Computed values

crystal	space group	system	functional	remark	result
ZnCd₂Te₂Se	Cmc2₁	Mn incorporated on the Zn sublattice, growth conditions giving the lowest defect formation energy	r²SCAN+rVV10 with HSE06 band edges	further charges may be stable	formation energy in the +2 charge state with the Fermi level at the valence band maximum 0.69 eV; formation energy in the +1 charge state with the Fermi level at the valence band maximum 0.29 eV; formation energy in the 0 charge state with the Fermi level at the valence band maximum 0.10 eV
Mn₂La₂Si₂N	C2/m	-	r2SCAN	-	paramagnetic Curie–Weiss temperature -499 K